First-principles data

* Ga3 In2 P5(100) slab (I4̄m2, No. 119), 7.9 Å film: DFT (PBEsol) valence band maximum below the vacuum level 5.19 eV
* As2 La1(001) slab (P2₁/c, No. 14), 10.2 Å film: DFT-LDA valence band maximum below the vacuum level 3.60 eV
* MgC2 (P42/mnm), (110) surface, 8.3 Å film: DFT-LDA valence band maximum below the vacuum level 6.50 eV
* Sc2BiSbTe6 (Pm), sheet, 2 layers: r²SCAN+D3(BJ) (remark: doubtful) valence band maximum below the vacuum level 3.57 eV
* Hf1 S4 Sn1 (C2/c, No. 15), ultrathin sheet, 1 layer: rVV10 valence band maximum below the vacuum level 6.86 eV
* Ba1 Ga1 Li1 P2(100) slab (C2/m, No. 12), 10.8 Å film: HISS+SOC valence band maximum below the vacuum level 3.88 eV
* Al2 Cs2 P2 S1(010) slab (C2/m, No. 12), 4.0 Å film: HSE06 hybrid DFT valence band maximum below the vacuum level 3.74 eV
* Be2HgZn3S6 (C2), (100) surface, 11.1 Å film: r2SCAN meta-GGA valence band maximum below the vacuum level 6.28 eV
* C1 Mg2(110) slab (Fm3̄m, No. 225), 7.7 Å film: HISS valence band maximum below the vacuum level 4.34 eV
* In1 S3 Sc1, ultrathin sheet: DFT-LDA valence band maximum below the vacuum level 6.61 eV
* Br2 Cl4 Fr2 Po1(101) slab (I4/mmm, No. 139), 12.4 Å film: HSE06 hybrid DFT valence band maximum below the vacuum level 6.94 eV
* Mg1 Se3 Te1 Zn3(112̄0) slab (R3m, No. 160), 10.3 Å film: optB86b-vdW valence band maximum below the vacuum level 5.60 eV
* Al1 In3 Sb4(112̄0) slab (P3m1, No. 156), 6.8 Å film: DFT (PBEsol) valence band maximum below the vacuum level 4.95 eV
* As1 Sb1 Te3 (C2/m, No. 12), ultrathin sheet, 2 layers: r²SCAN+D4 valence band maximum below the vacuum level 4.73 eV
* Fe1 Ge2 Na1 O6(001) slab (C2/c, No. 15), 5.3 Å film: HSE06 hybrid DFT (remark: not the ground state) valence band maximum below the vacuum level 7.46 eV
* Pt1 S6 Sn2, neutral vacant Sn site (VSn) in a sheet, 27-atom cell: HSE12 valence band maximum below the vacuum level 6.50 eV
* monoclinic ZrO2 (P21/c), (110) surface, 10.9 Å film: r²SCAN+D3(BJ)-ATM valence band maximum below the vacuum level 6.08 eV
* Ag2 Cl3 Na1(110) slab (I4/mmm, No. 139), 11.0 Å film: HSE06 hybrid DFT valence band maximum below the vacuum level 6.45 eV
* As2 Ga1 In3 N2(010) slab (Cm, No. 8), 7.7 Å film: HISS valence band maximum below the vacuum level 5.79 eV
* Ag1 Cs2 S4 V1(010) slab (Fddd, No. 70), 10.5 Å film: HSE06 hybrid DFT valence band maximum below the vacuum level 5.00 eV
* Al1 As4 Ga4 Sb1(112̄0) slab (R3m, No. 160), 4.1 Å film: r2SCAN meta-GGA valence band maximum below the vacuum level 5.45 eV
* Ba2 Cu1 Li1 P2(112̄0) slab (P6̄m2, No. 187), 8.6 Å film: DFT (PBEsol) valence band maximum below the vacuum level 2.93 eV
* LiCdBO3 (P-1), (001) surface, 16.5 Å film: HISS+SOC valence band maximum below the vacuum level 7.53 eV
* Be1 Na1 P1(112̄0) slab (P6₃/mmc, No. 194), 5.5 Å film: DFT (PBEsol) valence band maximum below the vacuum level 4.62 eV
* RbPtO6I (P312), (11-20) surface, 5.2 Å film: r²SCAN+D3(BJ) valence band maximum below the vacuum level 6.20 eV
* BaSO4 (Pnma), (001) surface, 10.7 Å film: HSE06 hybrid DFT valence band maximum below the vacuum level 7.77 eV
* Ga1 In3 Se3 Te1, ultrathin sheet: PBEsol+D3(BJ) (remark: doubtful) valence band maximum below the vacuum level 5.68 eV
* MgAgP (F-43m), (110) surface, 10.7 Å film: TASK valence band maximum below the vacuum level 3.96 eV
* MnS6F2 (C2/m), sheet, 1 layer: HSE12s (remark: not the ground state) valence band maximum below the vacuum level 6.55 eV
* Gd1 I1 S1, ultrathin sheet: DFT (PBEsol) valence band maximum below the vacuum level 6.46 eV
* AsS2, sheet: vdW-DF2 valence band maximum below the vacuum level 5.86 eV
* M-GdTaO₄(110) slab, 4.8 Å film: DFT (PBEsol) valence band maximum below the vacuum level 5.15 eV